DFT results

rhombohedral Re2 Ti1 W1 (#166), (0001)-oriented surface; r2SCAN; surface energy per unit area 3.57 J/m^2